Calculated properties

r2SCAN+rVV10 gives the etch step Cl2(g) → Cl (on 1 Ga) + Cl (on 1 Sb) (Cl2 breaking its Cl-Cl bond) on bare GaSb(110) (1.58 nm² cell) (remark: not checked against measurements) a relative energy of the product (separated reactants = 0) of -3.25 eV. HSE06-D3(BJ)//r2SCAN+rVV10 gives the etch step SF4(g) → 2 F (each on 1 In) + SF2 (on 1 As) (SF4 breaking its S-F bond) on clean InAs(110) (1.57 nm² cell) (remark: not checked against measurements) an energy of reaction, separated reactants to product of -1.18 eV. rev-vdW-DF2 gives the reaction Al(C2H5)(Cp)* → Al(Cp)* + C2H5* on Al/Cu-terminated θ-CuAl2(101) (remark: this method puts whole depositions too far uphill) a reaction energy with each species adsorbed separately of -0.14 eV. PBE0-D3(BJ) on r2SCAN+rVV10 geometries gives the reaction Si-C + H2S → Si-SH + H-C of one molecule with one Si-C bond in organosilicate glass (SiCOH) with 25% of the bridging O atoms replaced by CH₂ (Si₃₂C₁₆O₄₈H₃₂ supercell) (at one 1.87 Å bond picked for a low transition state, with the attacked Si bonded to 2 O and 2 C, and the leaving C to 2 H and 2 Si at angles of 109°, 110° and 111° to the bond) (remark: the same calculation in r2SCAN+rVV10 missed its lab check on reaction energies; the glass is a bond-switching model) a net reaction energy E_rxn (reference: molecule in vacuum and empty glass matrix, negative values favorable) of 0.31 eV. optB88-vdW//rev-vdW-DF2 predicts that the reaction Ta(Cp)* → Ta(cyclo[CCHCHCHCH])* + H* on Si-terminated TaSi2(10-12) precovered with 11.8 Si per nm² (1.53 nm² cell) (remark: this method puts whole depositions too far uphill) has a reaction energy with each species adsorbed separately of 0.22 eV. r2SCAN+rVV10 predicts that the reaction O-H* + InCp → O-In* + CpH (first ligand exchange) on hydroxylated rutile SnO2(110), with 4.7 terminal OH and 4.7 bridging OH per nm² (1.29 nm² cell) (remark: not checked against measurements; sensitive to the slab's thickness) has an energy of reaction between isolated reactants and isolated products of -0.35 eV, an E_rxn with the gaseous product still adsorbed, relative to the separated reactants of -0.84 eV and a ΔE_des of the gaseous product of 0.48 eV. RPBE//rev-vdW-DF2 gives the elementary step HfBr₄(ads) + SiH₃(ads) → HfBr₃(ads) + SiH₃Br(ads) on Si-terminated HfSi(210) (b < c < a axis setting) (remark: this method puts whole depositions too far uphill) a reaction energy with each species adsorbed separately of 0.27 eV. r2SCAN+rVV10//rev-vdW-DF2 gives the dissociation of adsorbed IrF into adsorbed Ir and F on Ir(100) (remark: this method puts whole depositions too far uphill) a reaction energy with each species adsorbed separately of 0.99 eV. optB88-vdW//rev-vdW-DF2 predicts that the reaction CH3C(O)2CC(O)O* → CH3C(O)O* + CC(O)O* on Rh(100) (remark: not checked against measurements) has a reaction energy with each species adsorbed separately of -0.72 eV. PBE0-D3(BJ) on r2SCAN+rVV10 geometries gives the reaction Ga-O + CH3OH → Ga-OCH3 + H-O of one molecule with one Ga-O bond in InGaZnO₄ (amorphous) (mean over 3 typical bonds) (remark: the same calculation in r2SCAN+rVV10 missed its lab check on reaction energies; a learned potential made the glass; the search is unsure in glasses with a metal; many such bonds gave no path; at some sites the attacked bond doesn't fully break; at some sites it includes a lasting rearrangement of the glass) a net reaction energy E_rxn (reference: molecule in vacuum and empty glass matrix, negative values favorable) of 1.87 eV. RPBE//r2SCAN+rVV10 gives the reaction NH3(g) → NH2* + H* (dissociative adsorption; NH2 goes to the B atom and H to the N atom) at two bonded surface atoms (bare B and bare N) on clean GaN (101̄0) (1.32 nm² cell) (remark: not checked against measurements) a product energy referenced to the separated reactants of -0.58 eV. r2SCAN+rVV10 gives the reaction SiH2CH3* → SiH(CH3)* + H* (decomposition of an adsorbed fragment; the group's H moves to a surface Ge atom that is three or more bonds from its site, and its Si atom bonds to a surface Ge atom that is two bonds from its site) at the two atoms of one dimer (Ge-SiH2CH3 and Ge-H) on otherwise clean Si(001)-(2×1) with a Ge top layer (2.36 nm² cell) (remark: not checked against measurements; a state with two lone dangling bonds may have a lower, spin-polarized form; the reference surface relaxed to a lower form) an energy of reaction of 0.10 eV. r2SCAN+rVV10//rev-vdW-DF2 gives CH₂CC(a) → CHCC(a) + H(a) on the Al-terminated (100) face of NiAl (remark: not checked against measurements) a reaction energy with each species adsorbed separately of -0.11 eV. r2SCAN+rVV10 predicts that the reaction Hf-O + HBr → Hf-Br + H-O of one molecule with one Hf-O bond in amorphous HfSiO4 (mean over 3 typical bonds) (remark: this method missed its lab check on reaction energies; a learned potential made the glass; the search is unsure in glasses with a metal; many such bonds gave no path; at some sites the attacked bond doesn't fully break) has a net reaction energy E_rxn (reference: molecule in vacuum and empty glass matrix, negative values favorable) of 0.84 eV. r2SCAN+rVV10 gives the reaction NH2* → NH* + H* (decomposition of an adsorbed fragment; the group's H moves to a surface N atom that is three or more bonds from its site, and its N atom bonds to a surface In atom that is two bonds from its site) at two bonded surface atoms (In-NH2 and N-H) on otherwise uncovered (101̄0) surface of InN (1.61 nm² cell) (remark: not checked against measurements; the surface rearranged as it relaxed) an energy of reaction of 0.18 eV. rev-vdW-DF2 predicts that the splitting of surface-bound HN(CH₃)₂ into surface-bound N(CH₃)₂ and one hydrogen adatom on the nickel/silicon-terminated (010) face of NiSi (b the shortest axis, c the longest) (remark: not checked against measurements) has a reaction energy with each species adsorbed separately of -0.21 eV.